A Va(Ca)⁰ center in SnCa₂Ge₂ (space group P4/mbm, tetragonal) (30-site supercell, all Δμ = 0 relative to the elemental phases) was studied in SevenNet-l3i5 (machine-learned potential), where its formation energy E_f equals 2.2 eV.
Within PBEsol, the (001) surface of Co2GaAs (space group P21) (14.2 Å film) is found to have a work function of 4.6 eV.
Within PBE+D3(BJ), the (100) facet of ordered Ga₀.₄Al₀.₆As (space group I4̄m2, tetragonal) (8.1 Å thick film) is found to have a conduction band minimum below the vacuum level of 4.0 eV.
The (100) facet of melilite-type La₂Si₃N₄O₃ (7.8 Å thick film) was studied in vdW-DF-cx (remark: doubtful: it includes the strain energy of another functional's geometry), where its surface formation energy equals 2.5 J/m².